DFT results

At the ωB97X-D3(BJ) level, the gas-phase protolysis Co(acac)2 + H2O2 → Co(acac)(OOH) + Hacac (Hacac: acetylacetone (enol), acac: acetylacetonate) shows a bond length r(Co–O) (reactant 1, reacting bond) of 1.95 Å, a Co-O Mayer BO (reacting bond, reactant 1) of 0.97, a Hirshfeld charge of Co in the first reactant of 0.43 e, a second reactant's reacting H–O bond length of 0.97 Å and a Mayer bond order of the reacting H-O bond in the second reactant of 0.98.